Calculated properties

scalar-relativistic r²SCAN predicts that an isolated pair of neutral V and Xe atoms (lowest electronic state found, spin-unrestricted) has a spin-squared expectation value ⟨S²⟩ at 2.2 Å of 8.76, a spin-squared expectation value ⟨S²⟩ at 2.4 Å of 8.75, a spin-squared expectation value ⟨S²⟩ at 2.6 Å of 8.75, a spin-squared expectation value ⟨S²⟩ at 2.8 Å of 8.75 and a spin-squared expectation value ⟨S²⟩ at 3 Å of 8.75.
a collision-limit estimate on CCSD(T)//PBE0-D3(BJ) predicts that the gas-phase reaction Ru(CO)4(NCMe) → Ru(CO)4 + MeCN (NCMe: acetonitrile) (remark: not checked against measurements) has an upper-limit estimate of log10(k∞ / s⁻¹) at T = 200 °C of 9.2, an upper-limit estimate of log10(k∞ / s⁻¹) at T = 300 °C of 10.7 and an upper-limit estimate of log10(k∞ / s⁻¹) at T = 400 °C of 11.8.
ωB97M-V/SMD//B3LYP-D4 predicts that the second transition state in the aqueous cleavage of the Si-O bond of SiH(OSiH3)2-OSiH3 (a cluster model of hydrogen silsesquioxane) by HF with H3O⁺ (3 further explicit waters, etchant at 1 mol/L, its parts already together, associative path; at this point: Si-O breaks) has a Si(central)–O(leaving) Wiberg index of 0.20, a net atomic charge of the silicon centre from intrinsic atomic orbitals of 1.69 e and a leaving-oxygen IAO charge of -0.87 e.
r²SCAN-D4/SMD//B3LYP-D4 with 12 explicit outer waters gives the aqueous equilibrium [Ni(NO3)(H2O)5]⁺ + NO3⁻ ⇌ [Ni(NO3)2(H2O)4] + H2O (ligand, in any protonation state: nitrate) (remark: the same calculation in ωB97M-V/SMD missed its lab check; the method's mean absolute error on like measurements is 1.9 log units) a log10 of the stability constant at 25 °C of 2.0.